Formula  Symmetry  Functional  Result
Ba2ZnGa2  Immm  r²SCAN  electrons per atom (filled shells, Ba 5p) 6.0; band centre from the Fermi level (filled shells, Ba 5p) -14.19 eV; electrons per atom (filled shells, Zn 3d) 9.9; band centre from the Fermi level (filled shells, Zn 3d) -7.37 eV; electrons per atom (filled shells, Ga 4s) 1.6; band centre from the Fermi level (filled shells, Ga 4s) -5.79 eV
B7 Fe1 Zr3  Cmcm, no. 63  r²SCAN  electrons per atom (filled shells, Zr 4d) 3.0; band centre from the Fermi level (filled shells, Zr 4d) -3.44 eV; electrons per atom (filled shells, Fe 3d) 6.7; band centre from the Fermi level (filled shells, Fe 3d) -2.63 eV; electrons per atom (filled shells, B 2p) 2.5; band centre from the Fermi level (filled shells, B 2p) -4.89 eV
Bi1 Mg1 Sb1 Sr2  Cmc21, no. 36  r²SCAN+rVV10  electrons per atom (filled shells, Bi 6s) 1.8; band centre from the valence band top (filled shells, Bi 6s) -10.03 eV; electrons per atom (filled shells, Bi 6p) 4.9; band centre from the valence band top (filled shells, Bi 6p) -1.40 eV; electrons per atom (filled shells, Sb 5s) 1.8; band centre from the valence band top (filled shells, Sb 5s) -8.56 eV
C15H9Br2NO3  P-1, no. 2  r²SCAN+rVV10  electrons per atom (filled shells, C 2p) 2.7; band centre from the valence band top (filled shells, C 2p) -4.87 eV; electrons per atom (filled shells, H 1s) 0.7; band centre from the valence band top (filled shells, H 1s) -5.67 eV; electrons per atom (filled shells, O 2p) 4.3; band centre from the valence band top (filled shells, O 2p) -4.09 eV
Cu1 In1 S1 Te1  I212121, no. 24  r²SCAN+rVV10  electrons per atom (filled shells, Cu 3d) 9.8; band centre from the valence band top (filled shells, Cu 3d) -2.07 eV; electrons per atom (filled shells, In 5s) 1.1; band centre from the valence band top (filled shells, In 5s) -6.65 eV; electrons per atom (filled shells, In 5p) 1.6; electrons per atom (filled shells, Te 5s) 1.7
Gd1 Na1 S1 Te1  R3m, no. 160  r²SCAN+rVV10  electrons per atom (filled shells, Gd 5d) 1.8; electrons per atom (filled shells, Gd 4f) 7.1; band centre from the valence band top (filled shells, Gd 4f) -4.98 eV; electrons per atom (filled shells, Te 5s) 1.7; band centre from the valence band top (filled shells, Te 5s) -10.14 eV; electrons per atom (filled shells, Te 5p) 4.8
Si1 Sn1 Te3  C2/m, no. 12  r²SCAN+rVV10  electrons per atom (filled shells, Te 5p) 4.2; band centre from the valence band top (filled shells, Te 5p) -2.88 eV
Rb3NaCo2Cl8  P-3m1  r²SCAN+U+rVV10  electrons per atom (filled shells, Rb 4p) 6.0; band centre from the valence band top (filled shells, Rb 4p) -9.09 eV; electrons per atom (filled shells, Co 3d) 7.2; band centre from the valence band top (filled shells, Co 3d) -2.68 eV; electrons per atom (filled shells, Cl 3p) 5.7; band centre from the valence band top (filled shells, Cl 3p) -1.65 eV